Simulation summary

formula & system & method & remark & C_Q(²H) [MHz] & electric field gradient asymmetry parameter \\
\hline
amorphous InGaZnO4 (cooled at 270 K/ps) & H atom (of a hydroxyl; nearest O at 1.027 and 1.53 Å; its O has Zn at 2.09 Å (which has 4 O), In at 2.18 Å (5 O), In at 2.23 Å (5 O)) at interstitial H (charge +1; as a hydroxyl; nearest metals In at 2.4 Å, In at 2.6 Å, Zn at 2.8 Å, Zn at 2.8 Å and Ga at 2.8 Å) & LAK on r²SCAN geometries & such values missed their lab check, which had only other elements; a learned potential made the glass & 0.137 & 0.10 \\